{"compound": "magnesium lanthanum cobalt carbide MgLa₂CoC", "space_group": "P4/mmm", "system": "Al_Co, 1 in 6", "method": "r2SCAN meta-GGA", "density of states within about 0.4 eV of the Fermi level [states/eV per atom]": 0.652}